{"compound": "MgPb₃S₂Se₂", "space_group": "R3m", "method": "HSE06", "average volume per atom [Å³/atom]": 25.7}
{"compound": "Zr₂TiC₃", "space_group": "I4/mmm", "method": "HSE06", "computed bandgap energy [eV]": 0.00}
{"compound": "LaAuN", "space_group": "P4/nmm", "method": "PBEsol", "lowest zone-center optical phonon frequency (negative if imaginary) [cm-1]": 72.93, "phonon-induced electrical resistivity parallel to the basal plane at 300 K [μΩ·cm]": 44.48, "phonon-induced electrical resistivity in the c direction at 300 K [μΩ·cm]": 21.89, "e-ph coupling constant": 0.529, "mean free path of electrons at 300 K [nm]": 6.301}
{"compound": "YAg₂In", "space_group": "I4/mmm", "method": "r2SCAN", "DOS near EF (about ±0.4 eV) [states/eV per atom]": 0.336}
{"compound": "PtNiCoAl₃", "space_group": "P4mm", "method": "PBEsol", "remark": "without LO-TO splitting", "highest Γ-point phonon frequency [cm-1]": 367}
{"compound": "Mg₂Zn₂CdS₂Te₃", "space_group": "Cm", "method": "LDA", "computed bandgap energy [eV]": 0.80}
{"compound": "rutile TiO₂", "method": "r2SCAN", "remark": "without LO-TO splitting", "highest Γ-point phonon frequency [cm-1]": 812, "observed": "highest zone-centre phonon 826 cm⁻¹ (rutile, Raman-active B2g mode)"}
{"compound": "Ag7Al", "space_group": "Fm-3m", "method": "r2SCAN", "room-temperature resistivity [μΩ·cm]": 5.0}
{"compound": "W2TiSi2C5", "space_group": "P3m1", "method": "r2SCAN", "average volume per atom [Å³/atom]": 11.9}
{"compound": "Ba₂HfZrO₆", "space_group": "Fm3̄m", "system": "(001) in-plane biaxial strain of -3%, no out-of-plane cell relaxation", "method": "HSE06", "computed bandgap energy [eV]": 4.97}
{"compound": "InB3N4", "space_group": "Cm", "method": "PBEsol", "computed direct band gap [eV]": 0.708}
{"compound": "NaLiSeO₄", "space_group": "I4̄", "method": "LDA", "remark": "doubtful: it relaxed to a cell whose proportions differ from the given one's by over 8%", "bulk modulus B [GPa]": 36}
{"compound": "CsIF₆", "space_group": "R3̄", "system": "+1% equibiaxial strain in (101̄0)", "method": "LDA", "energy relative to the unstrained structure [meV per atom]": 0.522, "average in-plane stress (tensile positive) [GPa]": 0.504}
{"compound": "LaCuAlSi₂", "space_group": "I4mm", "method": "rVV10", "DOS near EF (about ±0.2 eV) [states/eV per atom]": 0.266}
{"compound": "K2Li2SeTe", "space_group": "P4mm", "method": "PBEsol", "directionally averaged long-wavelength refractive index": 2.095, "refractive index difference ne − no": -0.067}
{"compound": "PbGe₃O₈", "space_group": "P2/m", "method": "PBEsol", "direction-averaged hole mass mh (harmonic mean) [m0]": 1.752, "G_VRH [GPa]": 96.88, "aggregate Young's modulus Y (VRH) [GPa]": 248.8, "ν_VRH": 0.284, "longitudinal wave speed cL in a polycrystal [km s⁻¹]": 6.644}